First-principles data

a collision-limit estimate on ωB97M(2)//PBE0-D3(BJ) gives the gas-phase reaction Mo(CO)5(PF3) → Mo(CO)5 + PF3 (remark: not checked against measurements) a maximum possible log10 k∞ at 200 °C, k∞ in s⁻¹ of -0.6, a maximum possible log10 k∞ at 300 °C, k∞ in s⁻¹ of 2.7 and a maximum possible log10 k∞ at 400 °C, k∞ in s⁻¹ of 4.9.